First-principles data

HSE06 run on MgCd2Zn3O6 (No. 156), (0001) in-plane biaxial strain of +2% finished: calculated direct gap Eg,dir = 1.657 eV
r²SCAN run on NaYbS2 (No. 166), +2% strain along the [0001] axis, no transverse cell relaxation finished: ⟨dNN⟩ = 2.755 Å, minimum distance from Na to its nearest neighbors = 2.921 Å, longest Na bond length in the first coordination shell = 2.921 Å
PBEsol run on EuCaTi2O6 (No. 123) finished: D_calc = 5.531 g cm⁻³, ⟨dNN⟩ = 2.088 Å, cell parameter a = 3.862 Å, c-axis lattice parameter = 7.725 Å, ⟨dNN⟩ (Ca site, 12-fold coordination) = 2.733 Å
LDA run on V3Mn3Sn2 (No. 6), -2% [010] uniaxial strain finished: density of states within about 0.2 eV of the Fermi energy = 0.983 states/eV per atom, spin polarisation of the electronic states near the Fermi level = 1.88 %, largest atomic spin magnetic moment = 1.279 μ_B
r²SCAN run on chromium diselenide (CrSe2) (No. 164), (0001) in-plane biaxial strain of -3% finished: density of states within about 0.2 eV of the Fermi energy = 0.468 states/eV per atom, Fermi-surface average of vF = 4.602 10⁵ m/s, spin polarisation of the electronic states near the Fermi level = 58.12 %, largest atomic spin magnetic moment = 2.787 μ_B
HSE06 run on ordered AlSe0.5S0.5 (No. 187) finished: calculated direct gap Eg,dir = 3.201 eV
SevenNet-0 (machine-learned potential) run on AuFeOTe (Cmme) finished: V/N = 21.7 A^3/atom
PBE+D3(BJ) run on ordered GaSe0.5S0.5 (No. 187), at 2 GPa finished: cell parameter a = 3.638 Å, c-axis lattice parameter = 15.21 Å, D_calc = 4.770 g cm⁻³, ⟨dNN⟩ = 2.388 Å, minimum distance from Se to its nearest neighbors = 2.433 Å, longest Se bond length in the first coordination shell = 2.433 Å
PBEsol run on CdMg3O4 (P3m1) finished: hole effective mass mh* harmonically averaged over directions = 1.135 m0
PBE run on ordered ZnS0.75Te0.25 (No. 8) (remark: doubtful) finished: hole effective mass mh* harmonically averaged over directions = 0.316 m0
B3PW91 run on ordered Cd0.5Hg0.5Te (No. 160) finished: calculated direct gap Eg,dir = 0.530 eV
PBEsol run on ordered LuSc0.5In0.5N2 (No. 119), (110) in-plane biaxial strain of -1.5% finished: cell parameter a = 4.634 Å, c-axis lattice parameter = 9.127 Å, D_calc = 9.590 g cm⁻³, ⟨dNN⟩ = 2.257 Å, minimum distance from Sc to its nearest neighbors = 2.226 Å, longest Sc bond length in the first coordination shell = 2.317 Å
PBE run on TaW2N3 (No. 187) finished: density of states within about 0.2 eV of the Fermi energy = 0.420 states/eV per atom
GFN1-xTB (tight binding) run on NbMoS2Se2 (No. 187), (0001) in-plane biaxial strain of -3% (remark: doubtful: it relaxed to a cell whose proportions differ from the given one's by over 8%) finished: V/N = 16.7 A^3/atom
r²SCAN run on Be3CoO4 (I-42m) finished: magnetization M = 0.38 Bohr magnetons per atom
r2SCAN+SOC run on TaSiC2 (No. 156), (0001) in-plane biaxial strain of +1.5% (remark: doubtful) finished: density of states within about 0.4 eV of the Fermi energy = 0.172 states/eV per atom